First-principles data

Calculations on the first-order saddle point along the gas-phase oxidative-addition pathway from IrCl(CO)3 + SiH2Cl2 to Ir(SiH2Cl)Cl2(CO)3 (singlet path) with ωB97X-D3(BJ) yield a Si-Cl distance (breaking bond) of 2.22 Å, a Si-Cl Mayer bond order (breaking bond) of 0.86, a Ir-Si distance (forming bond) of 2.60 Å, a Ir-Si Mayer bond order (forming bond) of 0.51, a Ir-Cl distance (forming bond) of 2.55 Å and a Ir-Cl Mayer bond order (forming bond) of 0.30.